First-principles data

crystal & symmetry & method & result \\
\hline
LiRhS2 & P-3m1 & DFT (r2SCAN) & convex hull distance ΔE_hull 0.0 meV per atom; cohesive energy E_c 4.20 eV atom⁻¹; crystal density 4.60 g/cm3 \\
C17H14FIO2S & P-1 & r²SCAN+rVV10 & volume per atom 10.4 Å³/atom \\
CaNi5Al7 & Imm2 & DFT (r2SCAN) & DOS at the Fermi level 0.49 per eV per atom \\
TaVP & P-62m & DFT (r2SCAN) & formation energy per atom -0.89 eV atom⁻¹ \\